First-principles data

[optB88-vdW//rev-vdW-DF2] the reaction HCOO* → HCO* + O* on Ru(10-11) (remark: the same calculation in rev-vdW-DF2 missed its lab check): energy barrier for the surface reaction from the adsorbed initial state = 0.83 eV
[optB88-vdW//rev-vdW-DF2] the reaction CH3CHC* → CH2CHC* + H* on Mo(321) (remark: the same calculation in rev-vdW-DF2 missed its lab check): energy barrier for the surface reaction from the adsorbed initial state = 0.21 eV
[optB88-vdW//rev-vdW-DF2] breakdown of Rh(C₂H₄)(CO)₂ already adsorbed on rhodium (111) into Rh(CO)₂* and C₂H₄* (remark: the same calculation in rev-vdW-DF2 missed its lab check; DFT didn't follow the whole path): energy barrier for the surface reaction from the adsorbed initial state = 0.72 eV